Computed values

Formula, Symmetry, Theory, Remark, Result
Ca2IInO6, R3, PBEsol, doubtful, average electronic part of the relative permittivity 6.098; directionally averaged long-wavelength refractive index 2.470
Ba2ScFeO6, Fm-3m, LAK, not the ground state, maximum atom-resolved spin moment 2.732 μ_B
Cs3AuC4N4, R3c, r2SCAN0, -, calculated minimum direct band gap 6.263 eV
PRu2SiSr, I4mm, mBEEF, -, atomic volume 18.1 A^3/atom